At the HSE06 hybrid DFT level, orthorhombic caesium metagermanate (space group Cmce, orthorhombic) shows a theoretical band gap of 4.8 eV. At the r2SCAN meta-GGA level, cubic NaPd (space group Pm-3m, cubic) shows a volume of 18 Å^3/atom.